Calculated properties

the gas-phase dissociation [AlH3]2 → AlH3 + AlH3 by CCSD(T)//ωB97X-D3(BJ) (remark: not checked against measurements) => energy required to break the bond at T = 0 K 1.45 eV